## SnGeC [F222, No. 22]
HSE06 hybrid DFT results
remark: doubtful: the cell and its end members may not have kept one structure
alloy formation enthalpy from the I-4m2 parent compounds Ge2C and Sn2C: 108.8 meV/atom